| compound | symmetry | case | theory | result |
|---|---|---|---|---|
| InGaZnO4 | P2/m | W on In's site next to a vacancy of In, Ga and Zn ordered in rows, charge +1, spin 1/2, on the In site with 6 O at a mean 2.19 Å and the In site with 6 O at a mean 2.19 Å, about C1 symmetry | HSE06 | net spin on all the Ga atoms 0.00 electrons; net spin on all the In atoms -0.01 electrons; net spin on all the O atoms 1.00 electrons; net spin on all the W atoms 0.00 electrons; net spin on all the Zn atoms 0.01 electrons |
| wurtzite gallium mononitride | P63mc, #186 | N(i), net charge +1, S = 1 spin state, roughly Cs-symmetric | DD-PBE0 on HSE06 geometries | net spin on all the Ga atoms 0.16 electrons; net spin on all the N atoms 1.84 electrons |